Computed values

According to harmonic transition-state theory on rev-vdW-DF2, the conversion of adsorbed Rh(acac)3 into adsorbed Rh(CH3C(O)CHC(CH2)O)(acac)2 plus adsorbed H on Rh(111) covered beforehand with 11.4 Al per nm² (1.57 nm² cell, acac: acetylacetonate) (remark: this method missed its lab check on clean surfaces' barriers; the surface itself rearranges; the layer has a lower arrangement that the search missed; the search may have missed a lower arrangement of the layer; may be too fast, as any rise to the separated fragments isn't counted) has a log10 of the rate constant of the forward reaction in s⁻¹ at 200 °C of 5.2, a log10 of the rate constant of the forward reaction in s⁻¹ at 300 °C of 6.4 and a log10 of the rate constant of the forward reaction in s⁻¹ at 400 °C of 7.3.
At the harmonic transition-state theory on optB88-vdW//rev-vdW-DF2 level, the reaction Ru(Me-amd)2(CO)2* → Ru(CH3NC(CH3)NCH2)(Me-amd)(CO)2* + H* on Ru(10-15) precovered with 5.9 O per nm² (1.69 nm² cell, Me-amd: N,N'-dimethylacetamidinate) (remark: the same calculation in rev-vdW-DF2 missed its lab check on clean surfaces' barriers; the layer rearranges into a higher form than its reference, and a lower one may exist; the search may have missed a lower arrangement of the layer; may be too fast, as any rise to the separated fragments isn't counted) shows a log10 of the rate constant of the forward reaction in s⁻¹ at 200 °C of 2.3, a log10 of the rate constant of the forward reaction in s⁻¹ at 300 °C of 4.2, a log10 of the rate constant of the forward reaction in s⁻¹ at 400 °C of 5.5 and a log10 of the unblocked reaction probability per gas-surface encounter at 300 °C (no blocking by the layer) of 0.0.
At the harmonic transition-state theory on rev-vdW-DF2 level, the reaction Ir(EtCp)(chd)* → Ir(cyclo[CH2CHCHCHCHCH])(EtCp)* + H* on Ir(111) precovered with 1.2 (EtCp) per nm² (1.61 nm² cell, chd: 1,3-cyclohexadiene) (remark: this method missed its lab check on clean surfaces' barriers; may be too fast, as any rise to the separated fragments isn't counted) shows a log10 of the rate constant of the forward reaction in s⁻¹ at 200 °C of 6.8, a log10 of the rate constant of the forward reaction in s⁻¹ at 300 °C of 8.0 and a log10 of the rate constant of the forward reaction in s⁻¹ at 400 °C of 8.9.
At the harmonic transition-state theory on optB88-vdW//rev-vdW-DF2 level, the reaction NiO(iPr-dad)* → NiO* + iPr-dad* on Ni(111) (iPr-dad: 1,4-diisopropyl-1,4-diazabutadiene) (remark: the same calculation in rev-vdW-DF2 missed its lab check on barriers) shows a log10 of the rate constant of the forward reaction in s⁻¹ at 200 °C of 0.2, a log10 of the rate constant of the forward reaction in s⁻¹ at 300 °C of 2.4, a log10 of the rate constant of the forward reaction in s⁻¹ at 400 °C of 3.9 and a log10 of the reverse rate constant in s⁻¹ at 300 °C, per site at unit coverages of 9.8.
According to harmonic transition-state theory on rev-vdW-DF2, the reaction Ni(dmap)2* → Ni(dmap)* + dmap* on Al/Ni-terminated NiAl(110) precovered with 4.9 C2H5 per nm² (1.64 nm² cell, dmap: 1-dimethylamino-2-propoxide) (remark: this method missed its lab check on clean surfaces' barriers; the layer rearranges into a higher form than its reference, and a lower one may exist; the saddle is mainly another motion than the bond's breaking; may be too fast, as any rise to the separated fragments isn't counted; DFT didn't follow the whole path) has a log10 of the rate constant of the forward reaction in s⁻¹ at 200 °C of 1.4, a log10 of the rate constant of the forward reaction in s⁻¹ at 300 °C of 3.3 and a log10 of the rate constant of the forward reaction in s⁻¹ at 400 °C of 4.7.
According to harmonic transition-state theory on RPBE//rev-vdW-DF2, Si3H8* → SiH3SiH2SiH2* + H* on TaSi2(10-12), Si-terminated, 3.9 N(CH3)2 nm⁻² precoverage (1.53 nm² of surface per periodic cell) (remark: an adsorbed state may be short-lived; it may split as it lands; the surface itself rearranges; the layer rearranges into a higher form than its reference, and a lower one may exist; the reactant is unbound in this method, so this means little) has a log10 of the rate constant of the forward reaction in s⁻¹ at 200 °C of -9.8, a log10 of the rate constant of the forward reaction in s⁻¹ at 300 °C of -6.4 and a log10 of the rate constant of the forward reaction in s⁻¹ at 400 °C of -4.1.
According to harmonic transition-state theory on r2SCAN+rVV10//rev-vdW-DF2, the reaction Sc(acac)3* → Sc(acac)2* + acac* on Al/Sc-terminated Al3Sc(111) precovered with 10.3 Sc per nm² (2.03 nm² cell, acac: acetylacetonate) (remark: the same calculation in rev-vdW-DF2 missed its lab check on clean surfaces' barriers; the surface itself rearranges; may include the slab's own magnetism; it may split as it lands; the saddle has no imaginary mode on a rigid slab; may be too fast, as any rise to the separated fragments isn't counted) has a log10 of the rate constant of the forward reaction in s⁻¹ at 200 °C of 8.3, a log10 of the rate constant of the forward reaction in s⁻¹ at 300 °C of 9.2 and a log10 of the rate constant of the forward reaction in s⁻¹ at 400 °C of 9.8.
According to harmonic transition-state theory on rev-vdW-DF2, the reaction (CH3)2NNH2* → N(CH3)2* + NH2* on Mo(110) precovered with 1.1 PhMe per nm² (1.75 nm² of surface per periodic cell) (remark: this method missed its lab check on clean surfaces' barriers; may be too fast, as any rise to the separated fragments isn't counted) has a log10 of the rate constant of the forward reaction in s⁻¹ at 200 °C of 10.8, a log10 of the rate constant of the forward reaction in s⁻¹ at 300 °C of 11.3 and a log10 of the rate constant of the forward reaction in s⁻¹ at 400 °C of 11.6.
At the harmonic transition-state theory on optB88-vdW//rev-vdW-DF2 level, the reaction HCO* → CH* + O* on Si-terminated ZrSi2(021) (axes c < a < b) (remark: the same calculation in rev-vdW-DF2 missed its lab check on barriers; no saddle was found on the path) shows a log10 of the rate constant of the forward reaction in s⁻¹ at 200 °C of 7.4, a log10 of the rate constant of the forward reaction in s⁻¹ at 300 °C of 8.4, a log10 of the rate constant of the forward reaction in s⁻¹ at 400 °C of 9.1 and a log10 of the reverse rate constant in s⁻¹ at 300 °C, per site at unit coverages of -9.4.
According to harmonic transition-state theory on r2SCAN+rVV10//rev-vdW-DF2, the reaction TiCpCl3* + H* → TiCl3* + CpH* on Si-terminated C54-TiSi2(111) precovered with 13.9 H per nm² (1.36 nm² cell) (remark: the same calculation in rev-vdW-DF2 missed its lab check on clean surfaces' barriers; the surface itself rearranges; the barrier may be too high, as the path starts above the reactants' lowest state; the layer rearranges into a higher form than its reference, and a lower one may exist; may include a further rebuilding of the surface; only an estimate, as no saddle converged; may be too fast, as any rise to the separated fragments isn't counted; further bonds break past the saddle) has a log10 of the forward rate constant in site⁻¹ s⁻¹ at 200 °C and unit coverages of -30.7, a log10 of the forward rate constant in site⁻¹ s⁻¹ at 300 °C and unit coverages of -23.1 and a log10 of the forward rate constant in site⁻¹ s⁻¹ at 400 °C and unit coverages of -17.8.
At the harmonic transition-state theory on rev-vdW-DF2 level, the reaction CH3CH* → CH3* + CH* on Hf/N-terminated HfN(100) (remark: this method missed its lab check on barriers) shows a log10 of the rate constant of the forward reaction in s⁻¹ at 200 °C of -5.4, a log10 of the rate constant of the forward reaction in s⁻¹ at 300 °C of -2.2, a log10 of the rate constant of the forward reaction in s⁻¹ at 400 °C of 0.0 and a log10 of the reverse rate constant in s⁻¹ at 300 °C, per site at unit coverages of -1.7.
At the harmonic transition-state theory on optB88-vdW//rev-vdW-DF2 level, Ni(CH2CHCH)* dissociation to Ni* + CH2CHCH* over Al-terminated Ni2Al3(10-11) (remark: the same calculation in rev-vdW-DF2 missed its lab check on barriers) shows a log10 of the rate constant of the forward reaction in s⁻¹ at 200 °C of 7.5, a log10 of the rate constant of the forward reaction in s⁻¹ at 300 °C of 8.4, a log10 of the rate constant of the forward reaction in s⁻¹ at 400 °C of 9.1 and a log10 of the reverse rate constant in s⁻¹ at 300 °C, per site at unit coverages of 9.7.
At the harmonic transition-state theory on r2SCAN+rVV10//rev-vdW-DF2 level, splitting of SiH2N(CH3)2* into N(CH3)2* + SiH2* on the mixed cobalt/silicon-terminated CoSi2(110) surface (remark: the same calculation in rev-vdW-DF2 missed its lab check on barriers; the saddle has no imaginary mode on a rigid slab; the barrier may be too low, as DFT didn't follow the whole path) shows a log10 of the rate constant of the forward reaction in s⁻¹ at 200 °C of 5.7, a log10 of the rate constant of the forward reaction in s⁻¹ at 300 °C of 7.1, a log10 of the rate constant of the forward reaction in s⁻¹ at 400 °C of 8.1 and a log10 of the reverse rate constant in s⁻¹ at 300 °C, per site at unit coverages of 2.7.
At the harmonic transition-state theory on optB88-vdW//rev-vdW-DF2 level, the reaction Al(N(CH3)2)3* → Al(N(CH3)2)2* + N(CH3)2* on Al-terminated RuAl(100) precovered with 5.0 Cl per nm² (1.61 nm² cell) (remark: the same calculation in rev-vdW-DF2 missed its lab check on clean surfaces' barriers; the layer rearranges into a higher form than its reference, and a lower one may exist; may be too fast, as any rise to the separated fragments isn't counted) shows a log10 of the rate constant of the forward reaction in s⁻¹ at 200 °C of -2.9, a log10 of the rate constant of the forward reaction in s⁻¹ at 300 °C of -0.1 and a log10 of the rate constant of the forward reaction in s⁻¹ at 400 °C of 1.8.
At the harmonic transition-state theory on optB88-vdW//rev-vdW-DF2 level, the reaction Al(N(CH3)2)I2* → Al(N(CH3)2)I* + I* on Al/Cu-terminated η2-CuAl(001) (axes b < c < a) (remark: the same calculation in rev-vdW-DF2 missed its lab check on barriers) shows a log10 of the rate constant of the forward reaction in s⁻¹ at 200 °C of 9.7, a log10 of the rate constant of the forward reaction in s⁻¹ at 300 °C of 10.2, a log10 of the rate constant of the forward reaction in s⁻¹ at 400 °C of 10.6, a log10 of the reverse rate constant in s⁻¹ at 300 °C, per site at unit coverages of 8.1 and a log₁₀ of the surface reaction probability per collision from the gas phase at 300 °C of 0.0.
At the harmonic transition-state theory on rev-vdW-DF2 level, the dissociation of adsorbed TaBr5 into adsorbed TaBr4 and adsorbed Br on the Al-terminated (110) surface of Al3Ta precovered with 7.2 Br per nm² (1.4 nm² of surface per periodic cell) (remark: this method missed its lab check on clean surfaces' barriers; the surface itself rearranges; the layer has a lower arrangement that the search missed; the layer rearranges into a higher form than its reference, and a lower one may exist; may include a further rebuilding of the surface; only an estimate, as no saddle converged; may be too fast, as any rise to the separated fragments isn't counted) shows a log10 of the rate constant of the forward reaction in s⁻¹ at 200 °C of 2.8, a log10 of the rate constant of the forward reaction in s⁻¹ at 300 °C of 4.5 and a log10 of the rate constant of the forward reaction in s⁻¹ at 400 °C of 5.7.